We ran RPBE on tungsten substituting for copper at the coincidence interface between Al-terminated θ-CuAl$_2$(001) and N-terminated WC-type TaN(0001) (solute coverage 1 atom per 1.08 nm², 3:15 coincidence cell, 15° rotation, TaN strained 0.1% and -3.7%) (remark: not checked against measurements; an idealized interface, with no sites tried inside the TaN) and found that its segregation energy at the most stable site, relative to a substitutional site in bulk CuAl$_2$ (negative = favorable segregation) is -0.91 eV.